r2SCAN+D3(BJ)-ATM run on Sr2ScO3Cl in P4/nmm finished: formation energy from the elements = -3.4 eV atom⁻¹
r2SCAN+D4 run on ordered CsK1.5Na0.5H2Br in Amm2 finished: formation energy from the elements = -0.9 eV atom⁻¹
r2SCAN+D3(BJ) run on Ag2CdGeS4 in I-42m (remark: doubtful: it includes the strain energy of another functional's geometry) finished: formation energy from the elements = -0.5 eV atom⁻¹
WC run on MgCd4S5 in I-4m2 finished: formation energy from the elements = -0.8 eV atom⁻¹
r2SCAN meta-GGA run on platinum copper germanide Pt2CuGe in Cmmm finished: formation energy from the elements = -0.2 eV atom⁻¹
vdW-DF3-opt1 run on Sr2CuSi in Amm2 (remark: doubtful: it includes the strain energy of another functional's geometry) finished: formation energy from the elements = -0.3 eV atom⁻¹
DFT (PBEsol) run on lithium magnesium thallium oxide LiMgTlO3 in Imm2 finished: formation energy from the elements = -1.7 eV atom⁻¹
r2SCAN+rVV10 run on YAlSe3 in R3m finished: formation energy from the elements = -1.4 eV atom⁻¹
DFT-LDA run on Y3Ru2Ni intermetallic in P4/mmm (remark: doubtful: it includes the strain energy of another functional's geometry) finished: formation energy from the elements = -0.3 eV atom⁻¹
PET-OMat-S (machine-learned potential) run on Ga5As4Sb in Imm2 finished: formation energy from the elements = -0.3 eV atom⁻¹
SCAN run on vanadium gallium silicide V4GaSi in P4/mmm (remark: doubtful: it includes the strain energy of another functional's geometry) finished: formation energy from the elements = -0.4 eV atom⁻¹
mBEEF run on ordered LiBr0.2I0.8 in I4/mmm (remark: doubtful: it includes the strain energy of another functional's geometry) finished: formation energy from the elements = -1.5 eV atom⁻¹
SevenNet-0 (machine-learned potential) run on LaY4Cd intermetallic in P4/mmm finished: formation energy from the elements = -0.1 eV atom⁻¹
optB86b-vdW run on strontium lanthanum aluminum oxide SrLa2AlO in P4/mmm finished: formation energy from the elements = -1.4 eV atom⁻¹
r2SCAN meta-GGA run on YLu3Al4 intermetallic in Im-3m finished: formation energy from the elements = -0.4 eV atom⁻¹
BEEF-vdW run on CoRu3Sn8 intermetallic in P422 finished: formation energy from the elements = -0.1 eV atom⁻¹